Simulation summary

KTmS₂ (R3̄m), electrons as charge carriers by HSE06 hybrid DFT → Seebeck coefficient (1e+18 cm⁻³ doping, 300 K) -533 μV K⁻¹, Seebeck coefficient (1e+19 cm⁻³ doping, 300 K) -336 μV K⁻¹, Seebeck coefficient (1e+20 cm⁻³ doping, 300 K) -154 μV K⁻¹, Seebeck coefficient (1e+21 cm⁻³ doping, 300 K) -42 μV K⁻¹
Ca2P2Se6 (P21/c) by r2SCAN meta-GGA → ion-clamped dielectric constant 6.13, ionic dielectric constant 5.13, refractive index 2.48, birefringence magnitude 0.059, sub-gap reflectivity R 0.180, αel 38.1 Å³ per formula unit
BaSn3S6 (P21/m) by r2SCAN+rVV10 → average on-site harmonic force constant for barium 80 N/m, average on-site harmonic force constant for tin 128 N/m, average on-site harmonic force constant for sulfur 99 N/m
Zn₂GeSiN₄ (I4̄), evaluated at temperature T = 600 K by r2SCAN meta-GGA → κph ∥ a 22 W/m-K, lattice thermal conductivity along the b axis 22 W/m-K, lattice thermal conductivity along [001] 24 W/m-K
Ca₂ZnSnO₅ (Cmc2₁) by r2SCAN meta-GGA → root-mean-square displacement of tin atoms along a at 298 K 0.059 angstrom, r.m.s. amplitude of vibration of tin parallel to the b axis at 298 K 0.065 angstrom, root mean square atomic displacement (Sn, ∥ c, 298 K) 0.075 angstrom, root-mean-square displacement of oxygen atoms along a at 298 K 0.079 angstrom, r.m.s. amplitude of vibration of oxygen parallel to the b axis at 298 K 0.080 angstrom, root mean square atomic displacement (O, ∥ c, 298 K) 0.097 angstrom
SrCa₃Cu₂O₆ (Cm) by r2SCAN meta-GGA → Sr RMS displacement per axis at 298 K 0.069 angstrom, Ca RMS displacement per axis at 298 K 0.077 angstrom, Cu RMS displacement per axis at 298 K 0.068 angstrom, O RMS displacement per axis at 298 K 0.084 angstrom
Cu₄ZrSe₄ (I4̄2m) by r2SCAN meta-GGA → average longitudinal optical (LO) phonon energy 25 meV
CuZnCoF₆ (C2/c), evaluated at temperature T = 300 K by r2SCAN+U → κph ∥ a 4.1 W/m-K, lattice thermal conductivity along the b axis 3.1 W/m-K, lattice thermal conductivity along [001] 2.7 W/m-K
Ba₄SbAsO (I4mm) by r2SCAN+rVV10 and r2SCAN → frequency of the most intense Raman mode 79 1/cm, area percentage of the strongest Raman peak 39, scattering efficiency of the most intense Raman band 930 ×10⁻⁹ per cm per sr, total Raman scattering efficiency 2400 ×10⁻⁹ per cm per sr, mean ε∞ 7.72
sodium orthosilicate (P1̄) by r2SCAN meta-GGA → Na RMS displacement per axis at 298 K 0.111 angstrom, Si RMS displacement per axis at 298 K 0.076 angstrom, O RMS displacement per axis at 298 K 0.100 angstrom
BaSr₂CaSb₂O (I4mm), evaluated at temperature T = 600 K by r2SCAN+rVV10 → median phonon MFP for thermal transport 12 nm, median group velocity vg of the heat carriers 2.1 km/s, thermal-conductivity-weighted median phonon lifetime 5.1 ps
double perovskite Sr₂GdRuO₆ by r2SCAN meta-GGA → Sr RMS displacement per axis at 0 K 0.042 angstrom, Gd RMS displacement per axis at 0 K 0.030 angstrom, Ru RMS displacement per axis at 0 K 0.029 angstrom, O RMS displacement per axis at 0 K 0.060 angstrom